compound	symmetry	system	functional	remark	result
Au2In2Bi	Cmc21	-	r2SCAN	-	cell volume per atom 24 Å^3/atom
Cs2TlCl5	I4mm	neutral Cl vacancy (1-fold site), 32-atom cell	r2SCAN	-	avg. 1NN radial relaxation around the defect (+ outward, − inward) -0.566 Å; max. displacement of host atoms 0.566 Å
CaTlBr3	-	In substituting for Ca in a sheet, 1 in 6	r2SCAN	-	substitution energy 4.7 eV
CuHfInS$_3$	P2$_1$/m, monoclinic	-	PET-OMat-S (machine-learned potential)	-	isotropic shear modulus μ (Hill approximation) 20.28 GPa; modulus of elasticity (Hill average) 51.70 GPa; frequency of the highest optical mode at Γ in the computed cell 321.4 cm-1; Hill-averaged Poisson ratio 0.275; polycrystalline longitudinal elastic wave velocity v$_l$ 3.405 km/s; transverse sound velocity v$_t$ of the polycrystalline aggregate 1.898 km/s
TaTi$_8$	I4/mmm, tetragonal	-	PBEsol	-	average DOS within approximately ±0.2 eV of the Fermi level 1.585 states/eV per atom; isotropic shear modulus μ (Hill approximation) 30.35 GPa; modulus of elasticity (Hill average) 84.18 GPa; second-order elastic constant C$_{11}$ 187.1 GPa; second-order elastic constant C$_{12}$ 66.98 GPa; second-order elastic constant C$_{13}$ 117.2 GPa
MnPd$_8$	I4/mmm, tetragonal	-	mBEEF	-	calculated E$_{gap}$ 0.0 eV
Y5SiSe5	C2/m	(010) surface, 8.5 Å film	HSE06	doubtful: it includes the strain energy of another functional's geometry	surface energy 0.6 J m-2
Al$_2$MgSi$_2$Sr	P$\bar{3}$m1, trigonal	-	PBEsol	-	ΔE$_f$ -0.2 eV atom⁻¹
(10$\bar{1}$0)-oriented O3-LiMoO$_2$ surface	-	6.4 Å film	PBEsol	-	workfunction 4.0 eV
InTa$_3$	Pm$\bar{3}$n, cubic	V$_{Ta}^{×}$, 32-atom cell, Ta-rich	HSE06	doubtful: it includes the strain energy of another functional's geometry	defect formation energy 1.9 eV
Al$_3$Mo$_2$V$_2$	R$\bar{3}$m, rhombohedral	Vac$_{V}^{×}$, 28-atom cell, from the pure elements	HSE06	doubtful: it includes the strain energy of another functional's geometry	defect formation energy 2.3 eV
(11$\bar{2}$0)-oriented SbSc$_2$Te surface	R$\bar{3}$m, rhombohedral	6.2 Å film	PBEsol	-	workfunction 3.8 eV
CuV$_3$	Pm$\bar{3}$n, cubic	-	r2SCAN	-	average DOS within approximately ±0.4 eV of the Fermi level 1.153 states/eV per atom; near-E$_F$ spin polarization 16.38 %; maximum site-projected spin moment 0.380 μB
BaPt	P6$_3$/mmc, hexagonal	-	LDA	-	ΔE$_f$ -0.7 eV atom⁻¹
Mn2Fe9Pt	P2/m	-	WC	-	average DOS within approximately ±0.4 eV of the Fermi level 1.028 states/eV per atom; near-E$_F$ spin polarization 18.08 %; maximum site-projected spin moment 2.452 μB
ZrCo4Ge6	I-42m	-	r2SCAN	-	unit cell dimension a 6.158 Å; lattice constant c 8.518 Å; volumetric mass density 7.841 g/cm³; average nearest-neighbour interatomic distance 2.342 Å; separation of the closest pair of atoms 2.283 Å
(100)-oriented AuMg$_6$Zn surface	I4/mmm, tetragonal	4.6 Å film	vdW-DF-C09	doubtful: it includes the strain energy of another functional's geometry	surface energy 1.1 J m-2
La$_2$Pt$_5$Zn$_5$	Pmmm, orthorhombic	Co$_{Pt}$ (next to 6 Zn), 1 in 10	mTASK	-	average DOS within approximately ±0.4 eV of the Fermi level 0.432 states/eV per atom
(100)-oriented AuCu$_2$Zn surface	I$\bar{4}$m2, tetragonal	9.4 Å film	r²SCAN+rVV10	-	workfunction 4.6 eV
(010)-oriented Ge$_2$Hf$_2$Ni surface	C2/m, monoclinic	7.8 Å film	LDA	doubtful: it includes the strain energy of another functional's geometry	surface energy 2.5 J m-2
Mg$_5$Sr	P6/mmm, hexagonal	Ba$_{Sr}$, 1 in 12	HSE06	-	average DOS within approximately ±0.4 eV of the Fermi level 0.506 states/eV per atom
PtSe2Br2	-	neutral Se-on-Br antisite in a sheet, 20-atom cell	HISS	doubtful	electron affinity (EA) 5.5 eV
(001)-oriented C$_3$Ta$_2$W surface	I4/mmm, tetragonal	19.8 Å film	HSE03	doubtful: it includes the strain energy of another functional's geometry	surface energy 1.3 J m-2
Bi$_3$La$_8$SeTe$_4$	R$\bar{3}$m, rhombohedral	W$_{Bi}$, 1 in 6	BEEF-vdW	doubtful: it includes the strain energy of another functional's geometry	substitution energy 4.4 eV